Computed values

## low-density a-InGaZnO₄ model with ρ = 4.75 g·cm⁻³, Zn atom (bonded to 3 O at 1.84 to 1.98 Å), pristine structure from quench run 5
HSE06 on r2SCAN geometries results
remark: such values missed their lab check; a learned potential made the glass
quadrupole coupling C_Q of ⁶⁷Zn: 50.0 MHz

## bare Ru(0001), reaction Hf(NEtMe)4 → Hf(NEtMe)3* + NEtMe* (Hf(NEtMe)4 = tetrakis(ethylmethylamido)hafnium) at a full inhibitor layer of bis(dimethylamino)dimethylsilane (bound by SiMe2(NMe2)2 → SiC6H17N2* + ½ H2; 1.9 per nm²), 1.57 nm² cell, gas at 10 Pa
transition-state theory on rev-vdW-DF2//r2SCAN+rVV10 results
remark: not checked against measurements; a product has no bond to the surface, and might desorb; an unconfirmed saddle; other bonds change too; the inhibitors move aside, over an unknown barrier; the product can fall back, so it assumes a further step that takes 1 s; with estimated vibrations
log10 of the net rate per site in s⁻¹, ignoring competing reactions (150 °C): -37.5
log10 of the net rate per site in s⁻¹, ignoring competing reactions (250 °C): -32.6
log10 of the net rate per site in s⁻¹, ignoring competing reactions (350 °C): -30.6

## one fluorine atom introduced into the amorphous MoN structure, mean across supercells, equilibrium occupancy θ = 0.5 at the most stable site, ideal F₂ gas
PBEsol on rescaled r2SCAN geometries results
remark: not checked against measurements; a most stable site has a host atom moved to another place, and a lower one may have been missed; a learned potential made the glass
log10 of the gas pressure in bar (25 °C): -95.7
log10 of the gas pressure in bar (100 °C): -74.8
log10 of the gas pressure in bar (400 °C): -37.7

## Si–N bond cleavage by aqueous HF₂⁻ in the silicon nitride cluster model Si(NH₂)(OH)₂-N(SiH₃)₂, 3 extra explicit H2O, [etchant] = 1 M, associative pathway
PBE0-D3(BJ)/SMD//B3LYP-D4 results
remark: this method missed its lab check; probably overstates the barrier, as another protonated group would leave first; ωB97M-V's Si-N barriers are far below those from measured etch rates
Gibbs energy barrier at 25 °C (largest rise from the reactants or any minimum reached first): 55.4 kJ/mol
log10 of the Eyring rate per bond in s⁻¹ (25 °C, 1 mol/L of etchant): 3.1

## a Si dangling bond (backed by two Si and one O) near the interface of HfSiO4 on Si(001), 0.6 Å into the Si from interface 2, the lower (001) face of Si against HfSiO4, total charge 0, reaction: Si• + H2O → Si-OH + H
HSE06 results
remark: one path at one site in one model; the bonds that change differ from those named; the released atom ends up bonded, not free; the products have a lower arrangement; not checked against measurements
energy of the final state relative to the neutral dangling bond alone and H2O in the gas: -0.26 eV

## gas-phase ion-pair formation e⁻ + Sn(CH2tBu)Cl3 → SnCl3⁻ + CH2tBu⁺ (rearranged) + e⁻
r2SCAN-D4//ωB97X-D3(BJ) results
remark: not checked against measurements
thermochemical threshold energy at 0 K: 5.07 eV

## gas-phase dissociative ionization e⁻ + AlMe2(dmae) → AlMe(dmae) + CH3⁺ + 2 e⁻, dmae: 2-dimethylaminoethoxo
r2SCAN-D4//ωB97X-D3(BJ) results
remark: not checked against measurements
thermochemical threshold energy at 0 K: 13.56 eV

## otherwise H-covered Si(001)-2×1, with one Ge atom in the nearest like top site that isn't bonded to the site, reaction SiHCl3(g) → SiHCl2* + Cl* (dissociative adsorption) at the two atoms of one dimer (bare Si and bare Si), 2.36 nm² cell
transition-state theory on HSE06-D3(BJ)//r2SCAN+rVV10 results
remark: r2SCAN+rVV10 missed its lab check on barriers
log10 of the rate of crossing the barrier in s⁻¹ (from the gas at 1 Torr, per free site, 400 °C): 3.5
log10 of the rate of crossing the barrier in s⁻¹ (from the gas at 1 Torr, per free site, 600 °C): 3.0
log10 of the rate of crossing the barrier in s⁻¹ (from the gas at 1 Torr, per free site, 800 °C): 2.8
log10 of the rate of crossing the barrier in s⁻¹ (from the gas at 1 Torr, per free site, 1000 °C): 2.6
log10 of the rate constant of crossing the barrier in s⁻¹ (from the adsorbed state, 400 °C): 10.8
log10 of the rate constant of crossing the barrier in s⁻¹ (from the adsorbed state, 600 °C): 11.0

## (0 0 1)/(7̄ 7 2) asymmetric tilt grain boundary with a 78.6° misorientation about [110] in fcc Cu
PBEsol results
remark: not checked against measurements; a lower structure may exist; may depend on the cell's size
grain boundary energy: 0.71 J/m²

## gas-phase reaction Si(CH3)2(N(CH3)2)2 + B(OH)(OSiH3)2 → Si(CH3)2(N(CH3)2)(OB(OSiH3)2) + HN(CH3)2, second reactant: a molecular model of boron's hydroxyl; surface modeled: silica
ωB97X-D3(BJ) results
Si-O distance (new bond in the first product): 1.68 Å
Si-O Mayer bond order (new bond in the first product): 1.00
Hirshfeld charge on the Si at the reaction site in the first product: 0.47 e
H-N distance (new bond in the second product): 1.01 Å
H-N Mayer bond order (new bond in the second product): 0.98

## NbI3 adsorbed on Si-terminated NbSi2(10-12)
detailed balance with unit sticking on RPBE//rev-vdW-DF2 results
remark: the same calculation in rev-vdW-DF2 missed its lab check on binding energies; the surface itself rearranges
log10 of the desorption rate constant in s⁻¹ (200 °C): -16.6
log10 of the desorption rate constant in s⁻¹ (300 °C): -10.4
log10 of the desorption rate constant in s⁻¹ (400 °C): -6.1

## CaIrSi₃ (I4mm, No. 107), relaxed using the r2SCAN functional
HSE06 results
mean Fermi velocity: 6.98 ×10⁵ m/s

## otherwise hydrogen-terminated Ge(001) 2x1 surface, reaction SnH3* → SnH* + H2(g) (elimination from an adsorbed fragment; the group's H leaves with one of its own H atoms) at the two atoms of one dimer (Ge-SnH3 and Ge-H), cell cross-section 2.56 nm² parallel to the surface
ωB97M-V//r2SCAN+rVV10 results
remark: not checked against measurements; a higher saddle may lie on the way; a lower path may exist; the surface rearranged as it relaxed
activation barrier: 1.59 eV
reverse barrier (from the adsorbed products): 1.01 eV

## beta-Ga₂O₃ (C2/m, No. 12), gallium-site zirconium (Zr_Ga), at the 4i position with 6 O nearest neighbours at 2.00 Å on average
r2SCAN with HSE06 band edges results
remark: this method missed its lab check
highest stable charge: 1 e
lowest stable charge: 0.00 e

## SiH₃/NH-terminated TiN(111), NH filling the next N layer, molecular adsorption, coverage 1.08 nm⁻²
RPBE results
remark: an idealized termination
shortest bond from adsorbate Si to surface N: 1.76 Å

## CoSi₂, B step edge (close-packed, triangular microfacet) on the (111) face, Si atom with 8 neighbours inside a radius of 2.76 Å, unreconstructed fluorite lattice, single-height step modelled by a stepped (221) surface, terraces 10.8 Å across capped by a whole Si-Co-Si triple layer, third most favourable edge in PBEsol with chemical potentials halfway between their limits, 4-coordinate Co as its most undercoordinated atom, 1 Si atom missing per repeat compared with the bulk and terraces
PBEsol results
outward displacement from the bulk site (normal to the vicinal surface): -0.11 Å
mean change in its bond lengths from the bulk: -2.3 %